BiSbOSe$_2$ (Cmc2$_1$, #36) was studied in r2SCAN, where its density equals 6.961 g/cm3, its average nearest-neighbor distance ⟨d$_{NN}$⟩ equals 2.462 angstrom, its cell parameter a equals 3.902 angstrom, its unit-cell parameter b equals 16.31 angstrom, its cell length c equals 7.568 angstrom and its average distance from the Se site to its first coordination shell equals 3.012 angstrom.
the Mg-Ag-Ga compound Mg$_6$AgGa$_2$ (P-62m, #189) was studied in r2SCAN, where its density equals 3.690 g/cm3, its average nearest-neighbor distance ⟨d$_{NN}$⟩ equals 2.848 angstrom, its cell parameter a equals 7.858 angstrom, its cell length c equals 3.308 angstrom and its average Ag-site bond length (11 nearest neighbors) equals 2.923 angstrom.
Within PBEsol, Hg$_5$ZnS$_2$Te$_4$ (P3m1, #156) is found to have a density of 7.499 g/cm3, an average nearest-neighbor distance ⟨d$_{NN}$⟩ of 2.654 angstrom, a cell parameter a of 4.406 angstrom, a cell length c of 21.64 angstrom and an average Zn-site bond length (4 nearest neighbors) of 2.656 angstrom.
Within PBEsol, the Cs-K-Zn-Bi compound CsKZn$_2$Bi$_2$ (P-3m1, #164) is found to have a density of 5.638 g/cm3, an average nearest-neighbor distance ⟨d$_{NN}$⟩ of 3.086 angstrom, a cell parameter a of 4.671 angstrom, a cell length c of 11.23 angstrom and an average Bi-site bond length (3 nearest neighbors) of 2.699 angstrom.
VNiSi (P63/mmc) was studied in r2SCAN, where its density equals 6.456 g/cm3, its average nearest-neighbor distance ⟨d$_{NN}$⟩ equals 2.393 angstrom, its cell parameter a equals 3.966 angstrom, its cell length c equals 5.201 angstrom and its shortest interatomic distance involving Ni equals 2.290 angstrom.
Within r2SCAN, the Au-Ag-Ga compound Au$_2$Ag$_2$Ga (P4/mbm, #127) (-3% uniaxial strain along [110]) is found to have a density of 12.19 g/cm3, an average nearest-neighbor distance ⟨d$_{NN}$⟩ of 2.633 angstrom, a shortest Au–neighbor distance in the first coordination shell of 2.513 angstrom and an avg. transverse strain ε$_T$ of 1.309 %.
WSBr$_2$I$_2$ (P1, #1) was studied in rev-vdW-DF2, where its density equals 5.143 g/cm3, its average nearest-neighbor distance ⟨d$_{NN}$⟩ equals 2.421 angstrom, its cell parameter a equals 6.732 angstrom, its unit-cell parameter b equals 6.821 angstrom, its cell length c equals 9.753 angstrom and its average S-site bond length (2 nearest neighbors) equals 2.659 angstrom.
Within r2SCAN, the Ru-Pd-Au compound RuPd$_2$Au$_6$ (Immm, #71) is found to have a density of 16.53 g/cm3, an average nearest-neighbor distance ⟨d$_{NN}$⟩ of 2.834 angstrom, a cell parameter a of 4.047 angstrom, a unit-cell parameter b of 8.610 angstrom, a cell length c of 8.625 angstrom and an average Au-site bond length (12 nearest neighbors) of 2.871 angstrom.
Within r²SCAN+rVV10, SnSTe (Cm, #8) is found to have a density of 5.218 g/cm3, an average nearest-neighbor distance ⟨d$_{NN}$⟩ of 2.642 angstrom, a cell parameter a of 27.78 angstrom, a unit-cell parameter b of 3.909 angstrom, a cell length c of 6.673 angstrom and a β angle of the conventional unit cell of 102.1 °.
Within r2SCAN, LaY2RhPd2Ge3 (Amm2) is found to have a density of 7.902 g/cm3, an average nearest-neighbor distance ⟨d$_{NN}$⟩ of 2.749 angstrom, a cell parameter a of 3.899 angstrom, a unit-cell parameter b of 12.62 angstrom, a cell length c of 7.261 angstrom and an average Ge-site bond length (12 nearest neighbors) of 3.033 angstrom.
Within r2SCAN, PbSi$_4$C$_4$Sn (Cm, #8) is found to have a density of 5.858 g/cm3, an average nearest-neighbor distance ⟨d$_{NN}$⟩ of 2.005 angstrom, a cell parameter a of 11.32 angstrom, a unit-cell parameter b of 3.259 angstrom, a cell length c of 8.387 angstrom and a β angle of the conventional unit cell of 117.0 °.
Within HSE06, Zn$_2$Si$_2$P$_3$Sb (C2, #5) is found to have a density of 3.979 g/cm3, an average nearest-neighbor distance ⟨d$_{NN}$⟩ of 2.325 angstrom, a cell parameter a of 12.06 angstrom, a unit-cell parameter b of 5.546 angstrom, a cell length c of 5.601 angstrom and a β angle of the conventional unit cell of 116.6 °.
CoFe2Ni5 (Cmmm) was studied in PBEsol, where its density equals 9.099 g/cm3, its average nearest-neighbor distance ⟨d$_{NN}$⟩ equals 2.446 angstrom, its cell parameter a equals 4.900 angstrom, its unit-cell parameter b equals 7.046 angstrom, its cell length c equals 4.906 angstrom and its average Co-site bond length (12 nearest neighbors) equals 2.463 angstrom.
Within PBEsol, the sodium manganese oxide NaMnO$_2$ (P-1, #2) is found to have a density of 4.269 g/cm3, an average nearest-neighbor distance ⟨d$_{NN}$⟩ of 2.013 angstrom, a cell parameter a of 2.831 angstrom, a unit-cell parameter b of 3.177 angstrom, a cell length c of 5.512 angstrom and an average Na-site bond length (2 nearest neighbors) of 2.338 angstrom. Measurements on NaMnO2 (β, Pmmn) find a density of 4.2 g/cm³.
Within PBEsol, the Pd-Ni-Ga compound Pd$_4$Ni$_3$Ga (I4/mmm, #139) is found to have a density of 10.78 g/cm3, an average nearest-neighbor distance ⟨d$_{NN}$⟩ of 2.594 angstrom, a cell parameter a of 3.841 angstrom, a cell length c of 14.02 angstrom and an average Pd-site bond length (12 nearest neighbors) of 2.639 angstrom.
the Nb-Ir compound NbIr$_2$ (C2/m, #12) was studied in r2SCAN, where its density equals 17.23 g/cm3, its average nearest-neighbor distance ⟨d$_{NN}$⟩ equals 2.716 angstrom, its cell parameter a equals 10.18 angstrom, its unit-cell parameter b equals 2.789 angstrom, its cell length c equals 6.703 angstrom and its β angle of the conventional unit cell equals 104.8 °.
Within r2SCAN, In5N4Sb (R3m) is found to have a density of 6.520 g/cm3, an average nearest-neighbor distance ⟨d$_{NN}$⟩ of 2.230 angstrom, a cell parameter a of 3.488 angstrom, a cell length c of 54.52 angstrom and an average Sb-site bond length (4 nearest neighbors) of 3.335 angstrom.
Within r2SCAN, the Co-Al-Ga compound Co$_6$Al$_5$Ga$_3$ (Pm, #6) (Pm order with 58% unlike pairs) is found to have a density of 6.529 g/cm3, an average nearest-neighbor distance ⟨d$_{NN}$⟩ of 2.406 angstrom, a cell parameter a of 6.819 angstrom, a unit-cell parameter b of 3.995 angstrom, a cell length c of 6.936 angstrom and a β angle of the conventional unit cell of 110.1 °.
ZrMoN2 (R-3m) was studied in r2SCAN, where its density equals 8.081 g/cm3, its average nearest-neighbor distance ⟨d$_{NN}$⟩ equals 2.228 angstrom, its cell parameter a equals 3.198 angstrom, its cell length c equals 14.98 angstrom and its average Zr-site bond length (6 nearest neighbors) equals 2.228 angstrom.
Within r2SCAN, SrCd5P4 (P-3m1) is found to have a density of 5.643 g/cm3, an average nearest-neighbor distance ⟨d$_{NN}$⟩ of 2.710 angstrom, a cell parameter a of 4.302 angstrom, a cell length c of 14.20 angstrom and an average distance from the Cd site to its first coordination shell of 2.746 angstrom.
the copper silicide Cu$_2$Si$_3$ (P-3m1, #164) was studied in r2SCAN, where its density equals 4.823 g/cm3, its average nearest-neighbor distance ⟨d$_{NN}$⟩ equals 2.441 angstrom, its cell parameter a equals 3.709 angstrom, its cell length c equals 6.106 angstrom and its average Cu-site bond length (7 nearest neighbors) equals 2.457 angstrom.
Within PBEsol, the titanium tantalum chromium boride Ti$_4$TaCrB$_4$ (P3m1, #156) is found to have a density of 6.002 g/cm3, an average nearest-neighbor distance ⟨d$_{NN}$⟩ of 2.149 angstrom, a cell parameter a of 3.126 angstrom, a cell length c of 15.29 angstrom and an average B-site bond length (6 nearest neighbors) of 2.189 angstrom.
Within r2SCAN, TiV2Mo (Immm) is found to have a density of 6.946 g/cm3, an average nearest-neighbor distance ⟨d$_{NN}$⟩ of 2.586 angstrom, a cell parameter a of 3.086 angstrom, a unit-cell parameter b of 4.402 angstrom, a cell length c of 8.649 angstrom and an average Mo-site bond length (8 nearest neighbors) of 2.620 angstrom.
Within PBEsol, HgS (P63/mmc) is found to have a density of 7.731 g/cm3, an average nearest-neighbor distance ⟨d$_{NN}$⟩ of 2.497 angstrom, a cell parameter a of 4.324 angstrom, a cell length c of 6.171 angstrom and an average S-site bond length (3 nearest neighbors) of 2.497 angstrom. Experiment gives HgS (alpha, P3121) a density of 8.1 g/cm³ (298 K).
Sr2ScRuO6 (P4/mmm) (P4/mmm order with 33% unlike pairs) was studied in r2SCAN, where its density equals 5.416 g/cm3 and its average nearest-neighbor distance ⟨d$_{NN}$⟩ equals 2.115 angstrom.
Sr2RuAlSe6 (Fm-3m) was studied in r2SCAN, where its density equals 5.233 g/cm3, its average nearest-neighbor distance ⟨d$_{NN}$⟩ equals 2.694 angstrom, its cell parameter a equals 9.955 angstrom and its average Se-site bond length (2 nearest neighbors) equals 2.489 angstrom.
the Mn-Ga-Pb compound Mn$_4$GaPb$_3$ (R3, #146) was studied in r2SCAN, where its density equals 9.080 g/cm3, its average nearest-neighbor distance ⟨d$_{NN}$⟩ equals 2.736 angstrom, its cell parameter a equals 7.837 angstrom, its cell length c equals 9.398 angstrom and its average Pb-site bond length (13 nearest neighbors) equals 3.190 angstrom.
Within PBEsol, PtCoNi4 (Pmmm) is found to have a density of 11.99 g/cm3, an average nearest-neighbor distance ⟨d$_{NN}$⟩ of 2.427 angstrom, a cell parameter a of 2.556 angstrom, a unit-cell parameter b of 3.493 angstrom, a cell length c of 7.579 angstrom and an average Pt-site bond length (12 nearest neighbors) of 2.569 angstrom.
Within r2SCAN, the silver copper lead selenide AgCu$_2$PbSe$_4$ (I-42m, #121) is found to have a density of 6.396 g/cm3, an average nearest-neighbor distance ⟨d$_{NN}$⟩ of 2.461 angstrom, a cell parameter a of 5.793 angstrom, a cell length c of 11.73 angstrom and an average Pb-site bond length (4 nearest neighbors) of 2.711 angstrom.
the Ir-Pt-Cu-Al compound IrPtCuAl$_6$ (P4mm, #99) was studied in r2SCAN, where its density equals 6.703 g/cm3, its average nearest-neighbor distance ⟨d$_{NN}$⟩ equals 2.533 angstrom, its cell parameter a equals 4.255 angstrom, its cell length c equals 8.384 angstrom and its average Ir-site bond length (10 nearest neighbors) equals 2.595 angstrom.
CeIrCoSi2 (F222) was studied in PBEsol, where its density equals 9.493 g/cm3, its average nearest-neighbor distance ⟨d$_{NN}$⟩ equals 2.451 angstrom, its cell parameter a equals 5.608 angstrom, its unit-cell parameter b equals 9.871 angstrom and its cell length c equals 16.97 angstrom.
Within r2SCAN, the gold silver silicide Au$_4$Ag$_4$Si (I4/mmm, #139) is found to have a density of 13.45 g/cm3, an average nearest-neighbor distance ⟨d$_{NN}$⟩ of 2.769 angstrom, a cell parameter a of 9.347 angstrom, a cell length c of 3.526 angstrom and an average Si-site bond length (12 nearest neighbors) of 2.886 angstrom.